strontium lanthanum iron oxide (Sr$_2$LaFe$_3$O$_9$) (#164) | HISS | largest atomic spin magnetic moment 3.915 μ_B [lab value: Sr2LaFe3O9 (phase not stated): ordered moment = 2.8 μB (for Fe, Fe5+ site, charge-ordered state, approximate, neutron diffraction)]
Y2FeC2 (C2/m), neutral Y vacancy (5-fold site), 30-atom cell | r²SCAN | largest atomic spin magnetic moment 2.196 μ_B
MoSn4S10 (C2/m), sheet, 1 layer | HSE06 | largest atomic spin magnetic moment 1.489 μ_B
Mg2MnGaN4 (Pmn21), (110) surface, 8.5 Å film | HSE06 | largest atomic spin magnetic moment 1.861 μ_B